First-principles data

DFT (LDA) run on NiCo2Si6 (space group P-3m1) finished: density of states within about 0.2 eV of the Fermi level = 0.227 states/eV per atom
DFT-PBEsol run on cubic Ir2La (space group Fd-3m) (remark: doubtful) finished: density of states within about 0.2 eV of the Fermi level = 0.538 states/eV per atom
BLYP run on Ba2PNbO6 (space group P4/mmm) finished: density of states within about 0.2 eV of the Fermi level = 0.062 states/eV per atom
DFT-PBEsol run on tetragonal InBaSb (space group I41md) finished: density of states within about 0.2 eV of the Fermi level = 0.507 states/eV per atom
DFT-PBE run on orthorhombic ordered Zn3Si0.5Ge0.5O (space group Imm2) finished: density of states within about 0.2 eV of the Fermi level = 0.215 states/eV per atom
DFT-r2SCAN run on tetragonal Si2CGe (space group P-4m2), under biaxial strain of +1% in the (001) plane finished: density of states within about 0.2 eV of the Fermi level = 0.086 states/eV per atom, energy relative to the unstrained cell = 2.032 meV/atom, mean in-plane stress, positive in tension = 2.290 GPa
PBE+D3(BJ) run on hexagonal TaSSe (space group P63mc) finished: density of states within about 0.2 eV of the Fermi level = 0.794 states/eV per atom
DFT-r2SCAN run on hexagonal SnTaS2 (space group P63/mmc), under biaxial strain of +1% in the (0001) plane finished: density of states within about 0.2 eV of the Fermi level = 0.286 states/eV per atom, energy relative to the unstrained cell = 2.598 meV/atom, mean in-plane stress, positive in tension = 1.959 GPa